DFT results

Calculations on Ta in Im3̄m, No. 229 with HSE06 yield a DOS near EF (about ±0.4 eV) of 1.102 states/eV per atom. With optB88-vdW, we obtain for Hf4Sb3AsBi4 in I4mm a DOS near EF (about ±0.4 eV) of 0.346 states/eV per atom and an excess enthalpy over a mechanical mixture of P4/nmm HfAsBi and P4/nmm HfSbBi of 18.43 meV atom⁻¹. Calculations on ordered ZrVSn₀.₅Ge₀.₅ in Imma, No. 74 with HSE12s yield a DOS near EF (about ±0.4 eV) of 0.374 states/eV per atom and an excess enthalpy over a mechanical mixture of P4/nmm ZrVSn and P4/nmm ZrVGe of 25.77 meV atom⁻¹. Calculations on ordered WSi₀.₇₅Ge₁.₂₅ in Imm2, No. 44 with r²SCAN yield a DOS near EF (about ±0.4 eV) of 0.172 states/eV per atom, a largest normal-mode wavenumber at the simulation cell's Brillouin-zone center of 367.5 1/cm and an excess enthalpy over a mechanical mixture of I4/mmm WSi₂ and I4/mmm WGe₂ of 25.29 meV atom⁻¹. With r²SCAN, we obtain for ordered Mg₀.₅Zn₀.₅Sc in Cmmm, No. 65 a DOS near EF (about ±0.4 eV) of 0.849 states/eV per atom. Calculations on Mo₂W in Fmmm, No. 69 with HSE06 yield a DOS near EF (about ±0.4 eV) of 0.420 states/eV per atom and a largest normal-mode wavenumber at the simulation cell's Brillouin-zone center of 293.0 1/cm. With SOGGA, we obtain for Hf2AlGe2 in C2/m a DOS near EF (about ±0.4 eV) of 0.383 states/eV per atom. With optB88-vdW, we obtain for MoN₆Ta₅ in P6̄2m, No. 189 a DOS near EF (about ±0.4 eV) of 0.258 states/eV per atom. Calculations on NNb₃P₃Ta in Cm, No. 8 with HSE06 yield a DOS near EF (about ±0.4 eV) of 0.108 states/eV per atom and an excess enthalpy over a mechanical mixture of Cm TaNb₃P₄ and Cm TaNb₃N₄ of 171.9 meV atom⁻¹. Calculations on AsBi₂La in C2/m, No. 12 with SOGGA11 yield a DOS near EF (about ±0.4 eV) of 0.560 states/eV per atom. With HSE06, we obtain for ordered Y₃Al₀.₅Ga₀.₅Se₂ in C2/m, No. 12 (+0.5% biaxial strain in the (001) plane) a DOS near EF (about ±0.4 eV) of 0.193 states/eV per atom, a strain energy of 0.450 meV atom⁻¹ and a mean in-plane stress (negative in compression) of 0.554 GPa. Calculations on B₄Ca₂Co₄NO in Cmmm, No. 65 (+1.2% uniaxial strain along [100]) with LDA yield a DOS near EF (about ±0.4 eV) of 0.552 states/eV per atom. Calculations on La4Ga2Si5Ge in C2 with PBEsol yield a DOS near EF (about ±0.4 eV) of 0.423 states/eV per atom, a largest normal-mode wavenumber at the simulation cell's Brillouin-zone center of 419.9 1/cm and an excess enthalpy over a mechanical mixture of Imm2 La₂GaSi₃ and Imm2 La₂GaGe₃ of 1.944 meV atom⁻¹. With r2SCAN+SOC, we obtain for Nb₂Pt₃Zn in P4/mmm, No. 123 a DOS near EF (about ±0.4 eV) of 0.441 states/eV per atom. With LDA, we obtain for CoGe₂MnY in F222, No. 22 a DOS near EF (about ±0.4 eV) of 0.897 states/eV per atom and a spin polarisation in the vicinity of the Fermi level of -17.75 %. With PBEsol, we obtain for TaNbCo4Al6 in I4/mmm a DOS near EF (about ±0.4 eV) of 0.523 states/eV per atom, a modulus of rigidity (Hill average) of 104.3 GPa, a Hill-averaged Young's modulus of 262.0 GPa, a C11 of 302.8 GPa, a C12 of 117.7 GPa and a C13 of 130.9 GPa.